Calculated properties

compound	symmetry	case	functional	remark	result
reaction H₂* → 2 H* on Al-terminated Al₃Ti(110) precovered with 8.6 I per nm²	-	lateral cell area: 1.4 nm²	rev-vdW-DF2	this method missed its lab check on clean surfaces' barriers; the surface itself rearranges; the layer rearranges into a lower form than its reference; the layer has a lower arrangement that the search missed; counts from the reactant's rearranged layer; the top may be too high, as its layer is in a higher form than the reactant's; the search may have missed a lower arrangement of the layer; may include a further rebuilding of the surface; a lower path may have been missed; DFT didn't follow the whole path	activation barrier from the adsorbed reactant 1.41 eV
cubic GaAs	-	Ta replacing Ga, q = 0, S = 1, ~Td	DD-PBE0 on HSE06 geometries	-	net spin on all the As atoms 0.28 electrons; net spin on all the Ga atoms 0.31 electrons; net spin on all the Ta atoms 1.41 electrons
CO on GaN(101̄0) where each outermost Ga holds one OH and each outermost N holds one H	-	molecular adsorption, coverage 1.01 nm⁻²	r²SCAN+rVV10	not checked against measurements; at best metastable, as a reacted form is lower in r2SCAN+rVV10	adsorption energy (negative if bound) -0.22 eV
one Cr adatom at the triangular-microfaceted B step of the Rh(111) surface	-	-	transition-state theory on RPBE with PBEsol's prefactor	the same calculation in r2SCAN+rVV10 missed its lab check on barriers; the search for paths was incomplete; a saddle lies slightly off the traced path	rate per path of descending the step by a hop (25 °C) 13000 s⁻¹; rate per path of descending the step by a hop (100 °C) 580000 s⁻¹; rate per path of descending the step by a hop (250 °C) 4.4e+07 s⁻¹; rate per path of descending the step by a hop (400 °C) 4.8e+08 s⁻¹
parallel bilayer of boron phosphide midway between Ab Bc and Ab Ca stacking	-	stacking sequence read from the bottom up, capital letters denote anions	DFT (LDA)	not checked against measurements	energy relative to Ab Bc stacking 12.32 meV per unit cell; interlayer spacing between the facing atomic planes 3.643 Å
the reaction CH3CH2OH* → CH2CH2OH* + H* on Mo(110) precovered with 1.7 C6H6 per nm²	-	1.75 nm² cell	rev-vdW-DF2	this method missed its lab check on clean surfaces' barriers; the clean surface's cell may differ in width	energy of the transition state less that on the clean surface, both relative to the gas 0.22 eV
N on Si's site near the interface of pseudomorphic Si0.75Ge0.25 on Si(001)	-	located in Si, interface 1 at a distance of 0.3 Å	TASK	one site in one model; shallow levels aren't counted	stable charge with the Fermi level at the VBM of Si0.75Ge0.25 0.00 e; stable charge with the Fermi level at the CBM of Si0.75Ge0.25 -1 e
fluorine-terminated (101) surface of α-cristobalite SiO₂ with 4.9 F atoms/nm²	-	C atom (bonded to 3 H and N; C-N 1.48 Å) of intact adsorbed Hf(NEtMe)4, adsorbed at an areal density of 0.61/nm²	r²SCAN ΔSCF on r²SCAN+rVV10 geometries	not checked against measurements	core-level C 1s binding-energy shift (relative to C bonded to 3 H and N in gaseous Hf(NEtMe)4, a mean over 4 such atoms) 0.82 eV; initial-state part of the C 1s shift (relative to C bonded to 3 H and N in gaseous Hf(NEtMe)4, a mean over 4 such atoms) 1.49 eV; final-state (screening) part of the C 1s shift (relative to C bonded to 3 H and N in gaseous Hf(NEtMe)4, a mean over 4 such atoms) -0.67 eV
w-AlN	-	Re replacing Al, charge -1, spin 5/2, about C3v symmetry, nucleus: N with 3 Al at 1.84 to 1.85 Å and 1 Re at 2.15 Å, 2.15 Å from the atom with the most spin, mean of 3 alike	DFT-HSE06	-	principal ¹⁴N hyperfine value (smallest in size) 1.72 MHz; principal ¹⁴N hyperfine value (middle in size) 2.25 MHz; principal ¹⁴N hyperfine value (largest in size) 2.37 MHz; core-polarization part of the isotropic ¹⁴N hyperfine coupling -1.27 MHz
Li atom inserted into amorphous W₃₆Si₁₄N₅₀	-	seeded in the largest open-volume sites and relaxed, site-averaged	DFT-r2SCAN	this method missed its lab check; a learned potential made the glass; an estimate, as the glass settled further at some sites; single hops understate the barrier to diffusion	solution energy at the easiest hop's saddle (against bulk Li) -0.40 eV
a 3-atom Sn cluster on monolayer MoTe2	-	lowest form found, unreacted with the surface	DFT-PBEsol	the same calculation in r2SCAN+rVV10 missed its lab check; the program warned about an electronic state	binding energy per atom against free atoms (positive if bound) 2.53 eV
Os	P63/mmc	dissolved Bi	DFT-r2SCAN	this method missed its lab check on differences between solutes	equilibrium activation energy of diffusion by vacancies, from its most stable site 5.53 eV
alpha-Al₂O₃	-	Hg replacing Al, spin state with total moment 1 μB for defect charge -2 and 0 μB for defect charge -3	DD-r²SCAN	such values missed their lab check	vertical emission energy if radiative (electron capture at charge -2) 0.13 eV; vertical photoionization energy (electron release from charge -3) 3.01 eV; vertical emission energy if radiative (hole capture at charge -3) 7.14 eV; vertical photoionization energy (hole release from charge -2) 10.02 eV
amorphous oxide of In and Zn in the atomic ratio 5:1	-	In atom (neighbours O at 2.04, 2.06, 2.09 and 2.28 Å; nearest metal Zn at 3.19 Å; 1.94 Å from the defect) at an O vacancy with one H 2.3 Å away (charge 0; as H on metal; the missing O was bonded to 3 In; the metals nearest to the vacant site are In at 1.9 Å, In at 2.1 Å, In at 2.2 Å, In at 2.9 Å and In at 3.3 Å)	HSE06 on r²SCAN geometries	a learned potential made the glass; it may ionize in a larger cell; this form is never the stable one in HSE06	net s spin on the atom (in its PAW sphere) 0.046 electrons; net p spin on the atom (in its PAW sphere) 0.034 electrons; net d spin on the atom (in its PAW sphere) 0.011 electrons
reactant complex of the gas-phase oxidative addition NbCp(CO)3 + CH3OH → NbH(CH3O)Cp(CO)3	-	in the singlet electronic state	r²SCAN-D4//ωB97X-D3(BJ)	not checked against measurements	enthalpy at 298 K relative to the separated reactants -101.1 kJ/mol
Si-for-W substitution in amorphous Ta₄₀W₃₅Si₂₅	-	arithmetic mean over sites	RPBE on r²SCAN geometries	not checked against measurements; a learned potential made the glass; only 1 site gave a value; sites were chosen for an easy hop of the host's atom	binding energy to a neighbouring W vacancy (positive if they attract) 0.29 eV; barrier to hop into a neighbouring W vacancy 1.58 eV; activation energy of the vacancy hop relative to W's own (barrier difference less binding) -1.30 eV
gas-phase reaction Mo(OH)F₅ + H₂O → Mo(OH)₂F₄ + HF	-	-	CCSD(T)//ωB97X-D3(BJ)	the same calculation in ωB97M-V missed its lab check on activation energies; its basis overbinds saddles with such heavy atoms, so the barrier is probably too low	activation enthalpy at 298 K (from separated reactants, singlet path) 43.6 kJ/mol
gaseous GaMe2(nBu)	-	name: butyldimethylgallium	CCSD(T)//ωB97X-D3(BJ)	-	vertical ionization energy 9.03 eV
In-Ga-Zn oxide (amorphous, 10:1:1 metal atomic ratio)	-	In atom (bonded to 5 O; 3.94 Å from the defect) at interstitial H (charge +1; as a hydroxyl; nearest metals In at 2.5 Å, In at 2.6 Å, In at 2.6 Å, In at 2.7 Å and In at 3.2 Å)	DFT-r2SCAN	not checked against measurements; a learned potential made the glass; without the cell's charged background, about 0.2 eV higher per unit of positive charge; with the core hole its sign may differ	initial-state In 1s binding-energy shift (relative to its element's mean in the defect-free film) 0.09 eV; initial-state In 1s binding-energy shift (relative to the same atom without the defect) 0.03 eV
the reaction CCCC(C)O* → CCCCC* + O* on Al/Cu-terminated η2-CuAl(001) (axes b < c < a)	-	-	RPBE//rev-vdW-DF2	the surface itself rearranges	activation barrier from the adsorbed reactant 1.33 eV
In-Ga-Zn oxide (amorphous, 5:1:3 metal atomic ratio)	-	Zn atom (bonded to 4 O; 3.11 Å from the defect) at interstitial H (charge -1; as a hydroxyl; nearest metals Zn at 2.4 Å, Zn at 2.5 Å, In at 2.7 Å, In at 3.0 Å and Zn at 3.1 Å)	DFT-r2SCAN	not checked against measurements; a learned potential made the glass; it may ionize in a larger cell; metals trap two of the electrons, and in HSE06 such forms are almost never as stable as charge +1; without the cell's charged background, about 0.2 eV higher per unit of positive charge; with the core hole its sign may differ	initial-state Zn 1s binding-energy shift (relative to its element's mean in the defect-free film) -0.34 eV; initial-state Zn 1s binding-energy shift (relative to the same atom without the defect) 0.06 eV
the aqueous oxidation of the Si-Si bond of Si(SiH3)F2-SiH3 (a cluster model of silicon) by H2O2	-	1 further explicit water, etchant at 1 mol/L, multistep oxidation	ωB97M-V/SMD//B3LYP-D4	this method missed its lab check	electronic energy of the reactant complex relative to the separated reactants -26.7 kJ/mol; electronic energy of the first transition state relative to the separated reactants (Si-O forms) 24.6 kJ/mol; electronic energy of the first intermediate relative to the separated reactants (adduct) 19.7 kJ/mol; electronic energy of the second transition state relative to the separated reactants (H transfer) 41.9 kJ/mol; electronic energy of the second intermediate relative to the separated reactants (adduct) 15.9 kJ/mol; electronic energy of the product complex relative to the separated reactants -585.7 kJ/mol
loss of one H atom from adsorbed HCOOH to the Ir(111) surface, leaving HCOO* and H*, at a CH₂CHCH₂ precoverage of 2.9 per nm²	-	lateral cell area: 1.03 nm²	rev-vdW-DF2	this method missed its lab check on clean surfaces' barriers	activation barrier from the adsorbed reactant 0.13 eV; reverse activation barrier from the separately adsorbed products 0.89 eV; energy of the transition state less that on the clean surface, both relative to the gas -0.16 eV
Ta(110) (clean surface)	-	ordered monolayer of the alkyne C6H10 (R-C≡CH → RCC* + ½ H2, R = butyl)	BEEF-vdW on rev-vdW-DF2 geometries	not checked against measurements; a small difference, which magnifies errors	reaction energy per added molecule (on going from 3.72 to 4.35 per nm², negative if favourable) -4.0 eV; reaction energy per added molecule (on going from 4.35 to 5.21 per nm², negative if favourable) -2.3 eV